* Si₂H₆ on Si-terminated tetragonal MoSi₂(112) in the presence of preadsorbed fluorine (16.9 × 10¹⁴ atoms/cm²), 1.24 nm² cell: RPBE//rev-vdW-DF2 (remark: the same calculation in rev-vdW-DF2 missed its lab check on clean surfaces; the surface itself rearranges; the layer has a lower arrangement that the search missed; may include a further rebuilding of the surface) chemisorption or physisorption energy (negative if bound) 0.16 eV, shift in adsorption energy vs. the clean surface (positive if weaker) -0.05 eV
* adsorbed iodine atom on a rhodium (111) surface already carrying 1.9 cyclopentadienyl ligands per square nanometer, 1.57 nm² cell: rev-vdW-DF2 (remark: this method missed its lab check on clean surfaces) chemisorption or physisorption energy (negative if bound) -3.33 eV
* H₂O on the Ru(101̄5) surface at a 2,3-dimethyl-1,3-butadiene precoverage of 1.2 molecules nm⁻², 1.69 nm² cell, dmbd: 2,3-dimethylbutadiene: rev-vdW-DF2 (remark: this method missed its lab check on clean surfaces) chemisorption or physisorption energy (negative if bound) -0.81 eV
* MgCp2 adsorbed on bare hexagonal La2O3(0001), coverage 0.83 per nm², intact: HSE06-D3//r2SCAN+rVV10 (remark: not checked against measurements; partly dissociated, with a bond stretched by over 18%) E_slab+ads − E_slab − E_ads,free -1.67 eV
* octafluorocyclobutane adsorbed on hydroxylated β-Ga2O3(010), with 5.8 terminal OH and 5.8 bridging OH per nm², coverage 0.73 per nm², intact: rev-vdW-DF2//r2SCAN+rVV10 (remark: not checked against measurements) E_slab+ads − E_slab − E_ads,free -0.39 eV
* AlH2(acac) adsorbed on Al/Cu-terminated θ-CuAl2(101), acac: acetylacetonate: optB88-vdW//rev-vdW-DF2 (remark: the same calculation in rev-vdW-DF2 missed its lab check) chemisorption or physisorption energy (negative if bound) -1.64 eV, formation energy ΔEf with respect to solid aluminum and gaseous CH₄, H₂O and H₂ 2.25 eV
* Ni(CH₂CHCH₂)₂ on Si-terminated NiSi₂(111) with 2.6 preadsorbed N(CH₃)₂ per nm², 1.15 nm² cell: rev-vdW-DF2 (remark: this method missed its lab check on clean surfaces) chemisorption or physisorption energy (negative if bound) -2.12 eV, shift in adsorption energy vs. the clean surface (positive if weaker) 0.77 eV
* MeOH adsorbed on Ge(100)-(2×1), with one SH and one H on each dimer, and every SH on the same side of the row, coverage 0.78 per nm², intact: ωB97M-V//r2SCAN+rVV10 (remark: not checked against measurements) E_slab+ads − E_slab − E_ads,free -0.51 eV
* iPrOH adsorbed on α-cristobalite SiO2(101) with 4.9 F per nm², coverage 0.61 per nm², intact: r2SCAN+rVV10 (remark: not checked against measurements) E_slab+ads − E_slab − E_ads,free -0.54 eV
* H₂ adsorbed on Cl-precovered Mo(321) with 7.2 Cl atoms per nm², 1.11 nm² cell: optB88-vdW//rev-vdW-DF2 (remark: the same calculation in rev-vdW-DF2 missed its lab check on clean surfaces) chemisorption or physisorption energy (negative if bound) -0.18 eV
* O₂ adsorbed on bare tetragonal SrTiO₃(001) with TiO₂ termination, coverage 0.83 per nm², intact: HSE06-D3//r2SCAN+rVV10 (remark: not checked against measurements; the real surface's reconstruction is left out) E_slab+ads − E_slab − E_ads,free -0.18 eV
* SiH₂I₂ on a fluorinated bixbyite Y₂O₃(111) slab with 3.1 F in bridging sites per nm², coverage 0.52 per nm², intact: ωB97M-V//r2SCAN+rVV10 (remark: not checked against measurements; at best metastable, as a reacted form is lower in r2SCAN+rVV10) E_slab+ads − E_slab − E_ads,free -1.55 eV
* SiMe3Cl adsorbed on bare 4H-SiC(11-20), coverage 0.93 per nm², intact: HSE06-D3//r2SCAN+rVV10 (remark: the same calculation in r2SCAN+rVV10 missed its lab check; at best metastable, as a reacted form is lower in r2SCAN+rVV10) E_slab+ads − E_slab − E_ads,free -1.09 eV
* SiMe3(NMe2) adsorbed on fluorinated anatase TiO2(001), with 4.7 terminal F per nm², coverage 0.78 per nm², intact: RPBE-D3//r2SCAN+rVV10 (remark: not checked against measurements; the real surface's reconstruction is left out) E_slab+ads − E_slab − E_ads,free -1.10 eV
* pyridine adsorbed on GaN(0001), with three Cl for every four top Ga atoms, coverage 0.95 per nm², intact: HSE06-D3//r2SCAN+rVV10 (remark: not checked against measurements; the slab has an unscreened polarization field) E_slab+ads − E_slab − E_ads,free -0.46 eV
* SiH₂Cl₂/RhSi(011) (MnP-type, b < a < c setting, Si-terminated) with 10.1 F/nm² preadsorbed, 1.58 nm² cell: r2SCAN+rVV10//rev-vdW-DF2 (remark: the same calculation in rev-vdW-DF2 missed its lab check on clean surfaces; the surface itself rearranges; the layer rearranges into a lower form than its reference; the layer has a lower arrangement that the search missed; may include a further rebuilding of the surface) chemisorption or physisorption energy (negative if bound) -0.51 eV
* CH₃ on Si-terminated CoSi₂(111) with 3.6 preadsorbed CO per nm², 1.12 nm² cell: rev-vdW-DF2 (remark: this method missed its lab check on clean surfaces) chemisorption or physisorption energy (negative if bound) -2.48 eV, shift in adsorption energy vs. the clean surface (positive if weaker) -0.13 eV
* W(NtBu)2(NMe2)2 adsorbed on hydroxylated rutile SnO2(110), with 4.7 terminal OH and 4.7 bridging OH per nm², coverage 0.58 per nm², intact: RPBE-D3//r2SCAN+rVV10 (remark: not checked against measurements; the gap nearly closes, so it's sensitive to the cell and method; depends on the slab's thickness; at best metastable, as a reacted form is lower in r2SCAN+rVV10) E_slab+ads − E_slab − E_ads,free -0.95 eV
* Ni(CH₂CHCH₂)₂ on Ni/Si-terminated NiSi(111) with 2.6 preadsorbed N(CH₃)₂ per nm², 1.16 nm² cell: rev-vdW-DF2 (remark: this method missed its lab check on clean surfaces; the layer rearranges into a higher form than its reference, and a lower one may exist) chemisorption or physisorption energy (negative if bound) -1.61 eV
* PtF₃ on the Si-terminated PtSi(011) surface (axes b < a < c) with a precoverage of 12.7 Pt per nm², 1.58 nm² cell: rev-vdW-DF2 (remark: this method missed its lab check on clean surfaces; the surface itself rearranges; a bond is so stretched that an adsorbate may be little more than its pieces; the layer rearranges into a lower form than its reference; an adsorbed state may be short-lived; the layer has a lower arrangement that the search missed; the layer is metastable) chemisorption or physisorption energy (negative if bound) -3.98 eV
* NF3 adsorbed on amorphous HfO2 with 6.7 F per nm², coverage 0.84 per nm², intact: HSE06-D3//r2SCAN+rVV10 (remark: not checked against measurements; one small patch, and a learned potential made the glass; the surface is metastable, as it has a lower form; at best metastable, as a reacted form is lower in r2SCAN+rVV10) E_slab+ads − E_slab − E_ads,free -0.40 eV
* HNMe2 adsorbed on amorphous Si3N4 with 4.3 F and 4.3 NH per nm², coverage 0.86 per nm², intact: RPBE-D3//r2SCAN+rVV10 (remark: not checked against measurements; one small patch, and a learned potential made the glass; the surface is metastable, as it has a lower form) E_slab+ads − E_slab − E_ads,free -1.00 eV
* Cl/NbSi₂(101̄2) (adatom, Si-terminated surface, preadsorbed F at 11.7 nm⁻²), 1.53 nm² cell: RPBE//rev-vdW-DF2 (remark: the same calculation in rev-vdW-DF2 missed its lab check on clean surfaces; the surface itself rearranges; the layer rearranges into a lower form than its reference; the layer has a lower arrangement that the search missed; may include a further rebuilding of the surface) chemisorption or physisorption energy (negative if bound) -3.20 eV
* aniline adsorbed on bare ZrN(100), coverage 0.73 per nm², intact: r2SCAN+rVV10 (remark: this method missed its lab check) E_slab+ads − E_slab − E_ads,free -1.68 eV